Simulation summary

crystal  system  theory  remark  ¹⁷O C_Q [MHz]
amorphous InGaZnO4 of low density (4.75 g/cm³)  O atom (bonded to 2 In and 1 Ga at 1.82 to 2.11 Å) (the lower in coupling of 2 such), defect-free, quenched sample 5  HSE06 on r2SCAN geometries  such values missed their lab check; a learned potential made the glass  4.06